With r2SCAN meta-GGA, we obtain for a neutral Zn vacancy in MgCd2ZnTe4 [Pmm2] (32-atom cell) a mean outward relaxation of the nearest neighbours around the defect of -0.106 Å and a maximum host-atom displacement of 0.167 Å. With r2SCAN meta-GGA, we obtain for a neutral C antisite on the N site (CN) in Zr3Hf3C4N2 [P-3m1] (simulation box of 36 atoms) a mean outward relaxation of the nearest neighbours around the defect of -0.011 Å and a maximum host-atom displacement of 0.022 Å. Calculations on a neutral W-on-Mo antisite (next to 4 Mo and 4 W) in WMo3 [P4/mmm] (32-atom cell) with r2SCAN meta-GGA yield a mean outward relaxation of the nearest neighbours around the defect of 0.003 Å and a maximum host-atom displacement of 0.003 Å. With DFT (PBEsol), we obtain for a neutral Pb antisite on the Ba site (PbBa) (site 1 of 2) in PbTi2Ba3O9 [Amm2] (simulation box of 30 atoms) a mean outward relaxation of the nearest neighbours around the defect of 0.008 Å and a maximum host-atom displacement of 0.299 Å. Calculations on a neutral Al vacancy (3-fold site) in Ba5Al5Si [P-6m2] (44-atom cell) with r2SCAN meta-GGA yield a mean outward relaxation of the nearest neighbours around the defect of -0.069 Å and a maximum host-atom displacement of 0.349 Å. Calculations on a neutral Sn vacancy (6-fold site) in Sn2Ge3SiN8 [R3m] (28-atom cell) with r2SCAN meta-GGA yield a mean outward relaxation of the nearest neighbours around the defect of 0.024 Å and a maximum host-atom displacement of 0.092 Å. Calculations on a neutral As vacancy (VAs) (next to 3 Mo) in MoWAs2Br2 [P3m1] (simulation box of 24 atoms) with r2SCAN+D3(BJ) yield a mean outward relaxation of the nearest neighbours around the defect of -0.009 Å and a maximum host-atom displacement of 0.103 Å. With r2SCAN meta-GGA, we obtain for a neutral Rh vacancy (VRh) (site 4 of 4) in Rh8La3Sr [R3m] (simulation box of 36 atoms) a mean outward relaxation of the nearest neighbours around the defect of 0.020 Å and a maximum host-atom displacement of 0.108 Å. With r2SCAN meta-GGA, we obtain for a neutral La vacancy (12-fold site) in La2Al2Ge [Cmcm] (30-atom cell) a mean outward relaxation of the nearest neighbours around the defect of -0.066 Å and a maximum host-atom displacement of 0.571 Å. Calculations on a neutral Se vacancy (VSe) (site 5 of 8) in Zn3HgCd4Se8 [Cm] (simulation box of 32 atoms) with r2SCAN meta-GGA yield a mean outward relaxation of the nearest neighbours around the defect of -0.054 Å and a maximum host-atom displacement of 0.951 Å. Calculations on a neutral Ti vacancy (site 4 of 4) in Ti4WAl2C3 [R3m] (40-atom cell) with r2SCAN meta-GGA yield a mean outward relaxation of the nearest neighbours around the defect of 0.049 Å and a maximum host-atom displacement of 0.060 Å. Calculations on a neutral S vacancy (VS) in Y6SiTe3S2 [C2/m] (simulation box of 36 atoms) with r2SCAN meta-GGA yield a mean outward relaxation of the nearest neighbours around the defect of 0.048 Å and a maximum host-atom displacement of 0.056 Å. With r2SCAN meta-GGA, we obtain for a neutral Ru antisite on the Ti site (RuTi) in RuTiK2O6 [Fm-3m] (simulation box of 40 atoms) a mean outward relaxation of the nearest neighbours around the defect of -0.009 Å and a maximum host-atom displacement of 0.013 Å. With r2SCAN meta-GGA, we obtain for a neutral O vacancy (VO) (next to 1 Mo and 1 Ti) in MoTi2Ba3O9 [P-3m1] (simulation box of 30 atoms) a mean outward relaxation of the nearest neighbours around the defect of 0.143 Å and a maximum host-atom displacement of 0.190 Å. Calculations on a neutral Pt antisite on the Ge site (PtGe) (3-fold site) in Pd2Pt2La3Ge4 [Immm] (simulation box of 33 atoms) with r2SCAN meta-GGA yield a mean outward relaxation of the nearest neighbours around the defect of 0.092 Å and a maximum host-atom displacement of 0.126 Å. With r2SCAN meta-GGA, we obtain for a neutral O vacancy (site 3 of 4) in KB2TaO6 [Pmn21] (40-atom cell) a mean outward relaxation of the nearest neighbours around the defect of -0.193 Å and a maximum host-atom displacement of 0.954 Å. With r2SCAN meta-GGA, we obtain for a neutral Y antisite on the Sc site (YSc) in Sc2Y2Ge2N [I4/mmm] (simulation box of 35 atoms) a mean outward relaxation of the nearest neighbours around the defect of 0.104 Å and a maximum host-atom displacement of 0.105 Å. Calculations on a neutral Ta vacancy (VTa) (site 1 of 2) in Ta3Sr2NaO9 [P-3m1] (simulation box of 30 atoms) with r2SCAN meta-GGA yield a mean outward relaxation of the nearest neighbours around the defect of 0.112 Å and a maximum host-atom displacement of 0.716 Å. Calculations on a neutral Zr antisite on the Sb site (ZrSb) in IrZr6Sb2 [P31m] (simulation box of 27 atoms) with r2SCAN meta-GGA yield a mean outward relaxation of the nearest neighbours around the defect of 0.051 Å and a maximum host-atom displacement of 0.165 Å. With r2SCAN meta-GGA, we obtain for a neutral La vacancy (VLa) (13-fold site) in YLa2Mg [C2/m] (simulation box of 32 atoms) a mean outward relaxation of the nearest neighbours around the defect of -0.052 Å and a maximum host-atom displacement of 0.348 Å. With r2SCAN meta-GGA, we obtain for a neutral Mo antisite on the Sb site (MoSb) in MoHfSb [I4/mmm] (simulation box of 30 atoms) a mean outward relaxation of the nearest neighbours around the defect of -0.022 Å and a maximum host-atom displacement of 0.162 Å. With r2SCAN meta-GGA, we obtain for a neutral Ge antisite on the Si site (GeSi) (next to 2 Ge, 4 Mo, 4 Ru and 4 Si) in Ru3Mo2Si3Ge2 [P2/m] (simulation box of 30 atoms) a mean outward relaxation of the nearest neighbours around the defect of 0.025 Å and a maximum host-atom displacement of 0.057 Å. With DFT (PBEsol), we obtain for a neutral Cu vacancy (VCu) in Cu4KS3 [P4/mmm] (simulation box of 32 atoms) a mean outward relaxation of the nearest neighbours around the defect of -0.068 Å and a maximum host-atom displacement of 0.150 Å. Calculations on a neutral C vacancy (VC) (site 5 of 7) in NbHf5TiC7 [Cm] (simulation box of 42 atoms) with r2SCAN meta-GGA yield a mean outward relaxation of the nearest neighbours around the defect of 0.092 Å and a maximum host-atom displacement of 0.098 Å. Calculations on a neutral Ca vacancy (VCa) (4-fold site) in TaCa5N4F2 [Amm2] (simulation box of 36 atoms) with r2SCAN meta-GGA yield a mean outward relaxation of the nearest neighbours around the defect of 0.278 Å and a maximum host-atom displacement of 0.532 Å. With r2SCAN meta-GGA, we obtain for a neutral P vacancy (VP) in CoHfP [Pnma] (simulation box of 24 atoms) a mean outward relaxation of the nearest neighbours around the defect of -0.033 Å and a maximum host-atom displacement of 0.157 Å. With r2SCAN meta-GGA, we obtain for a neutral Ge antisite on the Fe site (GeFe) (site 2 of 2) in GaFe6Ge [P-6m2] (simulation box of 24 atoms) a mean outward relaxation of the nearest neighbours around the defect of 0.029 Å and a maximum host-atom displacement of 0.122 Å. Calculations on a neutral Pt vacancy (VPt) in Al3PtTi2 [Cmmm] (simulation box of 36 atoms) with r2SCAN meta-GGA yield a mean outward relaxation of the nearest neighbours around the defect of 0.013 Å and a maximum host-atom displacement of 0.047 Å. Calculations on a neutral Ti antisite on the Mo site (TiMo) in Al2MoTi3 [P-3m1] (simulation box of 54 atoms) with r2SCAN meta-GGA (remark: doubtful: a label or description may not fit the structure that was computed) yield a mean outward relaxation of the nearest neighbours around the defect of 0.009 Å. Calculations on a neutral Nb vacancy (VNb) (site 1 of 5) in Al3MoNb12 [Pmmm] (simulation box of 32 atoms) with r2SCAN meta-GGA yield a mean outward relaxation of the nearest neighbours around the defect of -0.023 Å and a maximum host-atom displacement of 0.386 Å. With r2SCAN meta-GGA, we obtain for a neutral Al vacancy (VAl) (site 1 of 3) in SnAl4Ag3Ba2 [P-4m2] (simulation box of 30 atoms) a mean outward relaxation of the nearest neighbours around the defect of 0.054 Å and a maximum host-atom displacement of 0.221 Å. Calculations on a neutral Sc vacancy (VSc) (10-fold site) in Sc4CSb2 [I4/mmm] (simulation box of 35 atoms) with r2SCAN meta-GGA (remark: doubtful: a label or description may not fit the structure that was computed) yield a mean outward relaxation of the nearest neighbours around the defect of 0.217 Å.